DFT results

Crystal; Symmetry; Functional; Calculated band gap [eV]
C₁₄H₁₇N₃O₄; P1̄, no. 2; HSE06 hybrid DFT; 3.1
Na₂InVCl₆; P1, no. 1; HSE06 hybrid DFT; 1.8
LiScC; F4̄3m, no. 216; HSE06 hybrid DFT; 1.7
EuGa₂Se₄; Cccm, no. 66; HSE06 hybrid DFT; 1.9